optB88-vdW gives a Cd_Mo center in A15 IrMo3 (1 in 24) (remark: doubtful: it includes the strain energy of another functional's geometry) a ΔE_sub of 1.38 eV.

PET-OMat-S (machine-learned potential) predicts that Rh substituting for Be in BeO (P42/mnm) (1 in 16) has a ΔE_sub of 8.89 eV.

r2SCAN meta-GGA gives a Nb_Pt center in PtSn3S7Te (R3m) (1 in 4) a ΔE_sub of -1.56 eV.

HSE06 hybrid DFT gives a Ge_O center (4-fold site) in perovskite TiYO3 (Pnma) (1 in 24) (remark: doubtful: it includes the strain energy of another functional's geometry) a ΔE_sub of 9.29 eV.

r2SCAN-L predicts that a Si_Ga center (site 2 of 3) in Ga4Pd3PtBa2 (C222) (1 in 12) (remark: doubtful: it includes the strain energy of another functional's geometry) has a ΔE_sub of 0.34 eV.

optB88-vdW gives a Sb_Ir center in post-perovskite IrCaO3 (1 in 6) (remark: doubtful: it includes the strain energy of another functional's geometry) a ΔE_sub of -0.51 eV.

DFT (PBEsol) gives a Na_Zr center in WC-type ZrTe (1 in 18) a ΔE_sub of 1.58 eV.

r2SCAN+rVV10 gives a gold atom occupying a tellurium lattice site in hexagonal GaTe (1 of 16 replaced) (remark: doubtful: it includes the strain energy of another functional's geometry) a ΔE_sub of 1.90 eV.